{"compound": "Sb_Ga defect in a free-standing GaSe monolayer", "method": "r2SCAN+rVV10 with spin–orbit coupling", "remark": "such values missed their lab check", "ε(0/-) − Ev [eV]": 2.03, "Ec − ε(0/-) [eV]": 0.54, "defect level ε(0/-1) with respect to the vacuum level [eV]": -4.03, "ε(-/2-) − Ev [eV]": 2.80, "Ec − ε(-/2-) [eV]": -0.24, "defect level ε(-1/-2) with respect to the vacuum level [eV]": -3.25}
{"compound": "aqueous half-reaction [Ce(HO2)(H2O)7]³⁺ + e⁻ ⇌ [Ce(HO2)(H2O)6]²⁺ + H2O", "system": "ligand, in any protonation state: peroxide", "method": "LC-ωPBE-D3(BJ)/SMD//B3LYP-D4 with no outer waters and a literature proton hydration energy", "remark": "the same calculation in ωB97M-V/SMD missed its lab check; the method's mean absolute error on like measurements is 0.44 V", "standard electrode potential vs SHE [V]": 2.16}
{"compound": "reactant complex of the gas-phase reaction Ru(tmm)(CO)2 + SiH3NHSiH3 → RuH(N(SiH3)2)(tmm)(CO)2", "system": "singlet; second reactant: a molecular model of an imide bridge; surface modeled: silicon nitride; tmm: trimethylenemethane", "method": "PW6B95-D3(BJ)//ωB97X-D3(BJ)", "remark": "not checked against measurements", "enthalpy relative to the separated reactants at 298 K [kJ mol⁻¹]": -114.0}
{"compound": "single O-for-Rh substitution in the uppermost atomic plane of Rh(111)", "system": "optimized geometry has O off its nominal site", "method": "rev-vdW-DF2", "remark": "this method missed its lab check on pure metals", "substitution energy of O for Rh (O referenced to gas-phase H₂O minus H₂, Rh to solid Rh) [eV]": 1.66, "ΔE_seg (this site minus the equivalent site at 4.3 Å depth) [eV]": -2.02}
{"compound": "S-covered Ni(100) at a coverage of 16.7 S atoms/nm², starting from the clean surface", "system": "cell area 0.96 nm²", "method": "r2SCAN+rVV10", "remark": "a rebuilt layer, which a real surface needn't reach; its electronic state is in doubt; this method missed its lab check on level shifts", "Φ [eV]": 5.29, "Φ(modified) − Φ(unmodified) [eV]": 0.24}
{"compound": "gas-phase dissociation Cu(acac)(CO)⁻ → Cu(CO)⁻ (as loosely held pieces) + acac", "system": "acac: acetylacetonato", "method": "ωB97M-V//ωB97X-D3(BJ)", "remark": "not checked against measurements; a ground state's spin is unsure; the ion is at best metastable", "D(0 K) [eV]": 3.62}
{"compound": "the gas-phase dissociative ionization e⁻ + InMe3(PMe3) → InMe3 + PMe3⁺ + 2 e⁻", "method": "B2GP-PLYP-D3(BJ)//ωB97X-D3(BJ)", "remark": "not checked against measurements", "thermochemical reaction threshold ΔE(0 K) [eV]": 8.49}
{"compound": "amorphous gallium zinc oxide with an atomic Ga:Zn ratio of 1:1", "system": "H atom (neighbours Ga at 1.61 Å (which has 3 O), Zn at 1.68 Å (3 O); nearest O at 2.57 and 2.73 Å) at an O vacancy holding one H (charge 0; as H on metal; the missing O was bonded to 2 Ga and 1 Zn; nearest metals Ga at 1.6 Å, Ga at 2.0 Å, Zn at 2.2 Å, Ga at 3.3 Å and Ga at 3.5 Å)", "method": "HSE06 on r2SCAN geometries", "remark": "a learned potential made the glass; it may ionize in a larger cell; this form is never the stable one in HSE06", "local s spin magnetization inside the PAW sphere [electrons]": 0.019}
{"compound": "m-zirconium oxide", "system": "Niᵢ", "method": "r2SCAN", "Bader charge of the Ni atom in charge state +3 [e]": 1.25, "Bader charge of the Ni atom in charge state +2 [e]": 0.97, "Bader charge of the Ni atom in charge state +1 [e]": 0.72, "Bader charge of the Ni atom in charge state 0 [e]": 0.33}
{"compound": "L10 TiGa", "space_group": "P4/mmm", "system": "r2SCAN structure", "method": "HSE06 + Boltzmann transport with a constant mean free path", "remark": "not checked against measurements", "transverse orbital magnetoresistance Δρ/ρ at Bλ = 100 T nm (averaged over three axes) [%]": 0.45, "transverse orbital magnetoresistance Δρ/ρ at Bλ = 1000 T nm (averaged over three axes) [%]": 17, "orbital magnetoresistance with field parallel to current (average of three axes, B times mean free path = 100 T nm) [%]": 0.26, "orbital magnetoresistance with field parallel to current (average of three axes, B times mean free path = 1000 T nm) [%]": 8.3}
{"compound": "dehydrated surface of amorphous SiO₂ bearing strained, exposed Si centers and 1.4 free OH groups per square nanometer", "system": "reaction HfCl4 → HfCl3* + Cl* (opening one of the surface's Si-O bonds), supercell area of 1.45 nm²", "method": "optB88-vdW//r2SCAN+rVV10", "remark": "r2SCAN+rVV10 missed its lab check on barriers; a higher saddle may lie on the way; one patch of a glass that a learned potential made; the slab has a lower form", "activation barrier relative to the adsorbed state [eV]": 0.39, "ETS relative to the separated reactants [eV]": -0.86}
{"compound": "TaCl4", "space_group": "C2/m", "method": "optB88-vdW//rev-vdW-DF2", "remark": "not checked against measurements", "enthalpy of formation at 298 K from solid Ta and Cl₂ gas at 1 bar (harmonic approximation) [eV per atom]": -1.551}
{"compound": "the aqueous oxidation of the Ge-Ge bond of GeH2(OH)-GeH3 (a cluster model of germanium) by H2O2", "system": "3 further explicit waters, etchant at 1 mol/L, multistep oxidation", "method": "r2SCAN-D4/SMD//B3LYP-D4", "remark": "this method missed its lab check; the change with temperature is unreliable; ωB97M-V's barriers for Ge and SiGe are far above those from measured etch rates", "common logarithm of the transition-state theory (TST) rate per bond per second in 1 molar etchant at 80 °C": -4.0}
{"compound": "trigonal Te", "space_group": "P3121", "system": "interstitial Ru, in the growth that favours it most, with chemical potentials relative to the elements of -1.24 eV for Ru", "method": "r2SCAN+rVV10 with HSE06 band edges", "remark": "an unsure finite-size correction; a lower state may be missing; the defect may not keep this charge in a larger cell; not checked against measurements", "E_f(q = -2, EF = E_VBM) [eV]": 4.09}
{"compound": "reaction cyclo[C(CH2CH3)CH(O)CHCHCHCH]* → PhEt* + O* on Ru(10-11)", "system": "PhEt: ethylbenzene", "method": "RPBE//rev-vdW-DF2", "ETS − EIS, with the adsorbed reactant as initial state [eV]": 0.31}
{"compound": "anion dissociation (WBr₃⁻ → WBr₂⁻ + Br, gas phase)", "method": "ωB97M-V//ωB97X-D3(BJ)", "remark": "not checked against measurements; a ground state's spin is unsure", "D(0 K) [eV]": 3.83}